First-principles data

According to r2SCAN+rVV10, Gd-doped polar orthorhombic Hf0.5Zr0.5O2 (Pca2₁) with Gd on 6.25% of cation sites and charge-compensating vacancies on 1.56% of O sites ((111) film at +1% biaxial strain, one quasi-random Hf15Zr15Gd2O63 cell) has a density of 8.114 g/cm³ and an effective polar phonon frequency of 290 cm-1.
At the GGA-PBEsol level, random substitution of cobalt by phosphorus in Co (space group P6_3/mmc) (6.2 per 100 lattice sites, begun with parallel moments) shows a density of 9.27 g/cm³ and a volume change from the perfect crystal with as many sites (uncertain by 0.5 points or more) of -0.5 %.
At the GGA-PBEsol level, random vacancies on the Al sublattice of Ru2Al3 (space group I4/mmm) (12.0 per 100 lattice sites, or 20% of the Al sites) (remark: the lattice partly rebuilt itself on relaxing; a cell changed shape, which a film might not allow; not fully relaxed) shows a density of 7.13 g/cm³ and a volume change from the perfect crystal with as many sites (uncertain by 0.5 points or more) of -7.8 %.
At the GGA-PBEsol level, randomly placed P atoms on Si sites in TiSi2 (space group Fddd) (2.9 per 100 lattice sites, or 4% of the Si sites) shows a density of 4.20 g/cm³ and a volume change from the perfect crystal with as many sites (uncertain by 0.5 points or more) of -0.3 %.
According to GGA-PBEsol, random vacancies on the Si sublattice of VSi2 (space group P6_222) (3.2 per 100 lattice sites, or 5% of the Si sites) has a density of 4.67 g/cm³ and a volume change from the perfect crystal with as many sites (uncertain by 0.5 points or more) of -0.7 %.
According to r2SCAN+rVV10, tetragonal (P42/nmc) HfO2 with Y on 12.5% of the cation sites and compensating vacancies on 3.12% of the O sites, with the dopants filling adjacent cation planes in turn, normal to the polar phase's a axis (stress-free, Hf28Y4O62 cell) (remark: the tetragonal cell is distorted, and is tetragonal only on average) has a density of 9.839 g/cm³ and an effective polar phonon frequency of 241 cm-1.
According to rev-vdW-DF2, solid Al(NMe3)H3 (molecular crystal, space group R3m, 1 formula unit per primitive cell, hypothetical packing copied from the Ga analogue) (remark: the crystal has an imaginary mode) has a density of 0.908 g/cm³, a lattice constant a of 9.217 Å, a lattice constant c of 6.646 Å and a lowest optical phonon wavenumber at Γ of 41 cm-1.
At the GGA-PBEsol level, randomly placed C atoms on N sites in ZrN (space group Fm-3m) (12.0 per 100 lattice sites, or 24% of the N sites) shows a density of 7.22 g/cm³ and a volume change from the perfect crystal with as many sites (uncertain by 0.5 points or more) of 2.0 %.